| compound | symmetry | functional | result |
|---|---|---|---|
| Fe2CoPt | I4/mmm | DFT (r2SCAN) | shortest Fe–Co distance 2.58 Å; shortest Fe–Pt distance 2.58 Å |
| VMn2B4 | Immm | DFT (r2SCAN) | B–B nearest-neighbor distance 1.73 Å; shortest Mn–B distance 2.14 Å; shortest V–B distance 2.28 Å |
| monoclinic NbO(PO4) | - | DFT (r2SCAN) | shortest P–O distance 1.52 Å; shortest Nb–O distance 1.88 Å |
| BaSn(AsO4)2 | P-3 | DFT (r2SCAN) | shortest As–O distance 1.66 Å; shortest Sn–O distance 2.04 Å; shortest Ba–O distance 2.97 Å |